DFT results

| Formula | Space group | Case | Theory | Result |
|---|---|---|---|---|
| wurtzite CdSe | P6$_{3}$mc | +1.5% uniaxial strain parallel to [11-20] | LDA | lowest optical phonon at the zone centre (negative if imaginary) 29.89 cm⁻¹ |
| Ta$_{4}$NbCr$_{3}$C$_{4}$ | Pm | - | MACE-MPA-0 (machine-learned potential) | lowest optical phonon at the zone centre (negative if imaginary) 71.00 cm⁻¹ |
| Ge$_{3}$Si$_{3}$N$_{8}$ | Imm2 | - | LDA | lowest optical phonon at the zone centre (negative if imaginary) 177.4 cm⁻¹; mean electronic relative permittivity 5.915; long-wavelength refractive index (mean over directions) 2.432 |
| 3R-WSe2 | R3m | - | GFN1-xTB (tight binding) | lowest optical phonon at the zone centre (negative if imaginary) 182.2 cm⁻¹ |
| TiSi | Cmmm | -3.6% axial strain along [001] at fixed cross-section | GGA-PBE | lowest optical phonon at the zone centre (negative if imaginary) 152.7 cm⁻¹ |
| alpha-GeSe | Pnma | (100) in-plane biaxial strain of +2%, no out-of-plane cell relaxation | rVV10 | lowest optical phonon at the zone centre (negative if imaginary) 22.30 cm⁻¹ |
| CsLiNb$_{2}$Se$_{6}$ | R32 | - | PET-MAD-S 1.6 (machine-learned potential) | lowest optical phonon at the zone centre (negative if imaginary) -107.5 cm⁻¹ |
| chalcopyrite AgGaS$_{2}$ | I-42d | at a pressure of 2 GPa | GGA-PBEsol | lowest optical phonon at the zone centre (negative if imaginary) 28.24 cm⁻¹ |